DFT results

crystal  symmetry  method  volume [Å³/atom]
Mg4SSe2Te  P3m1  PET-MAD-S 1.6 (machine-learned potential)  27